First-principles data

formula  system  method  remark  result
clean m-ZrO2(-111)  C atom (bonded to H and 2 O, and to O of the surface) of intact adsorbed HCOOH, coverage 0.75 per nm²  HSE06 ΔSCF on r2SCAN+rVV10 geometries  its lab check passed, but had no case like this; at best metastable, as a reacted form is lower  core-level C 1s binding energy (from the vacuum level of the adsorbate-free surface, calibrated to one measured line) 294.62 eV
HfO2 in the tetragonal P42/nmc structure with Cd replacing 9.38% of the cations, charge-balanced by vacancies on 4.69% of the O sites  stress-free, one quasi-random Hf29Cd3O61 cell  GGA-PBEsol  not checked against measurements; the tetragonal cell is distorted, and is tetragonal only on average  mean optical permittivity 5.08
the reaction TiNI2* → TiNI* + I* on N/Ti-terminated TiN(100)  -  harmonic transition-state theory on r2SCAN+rVV10//rev-vdW-DF2  the same calculation in rev-vdW-DF2 missed its lab check on barriers; the saddle has no imaginary mode on a rigid slab  log10 of the forward rate constant in s⁻¹ (200 °C) -1.2; log10 of the forward rate constant in s⁻¹ (300 °C) 1.2; log10 of the forward rate constant in s⁻¹ (400 °C) 2.9; log10 of the backward rate constant in s⁻¹ (300 °C, per site at unit coverages) 8.1
hydroxylated HfO2 (monoclinic) (-111), 2.3 terminal + 2.3 bridging OH/nm^2  reaction O-H* + SiMe3(NMe2) → O-SiMe3* + HNMe2 (first ligand exchange), 1.31 nm² cell  ωB97M-V//r2SCAN+rVV10  not checked against measurements  adsorption energy before reaction (negative if bound) -1.33 eV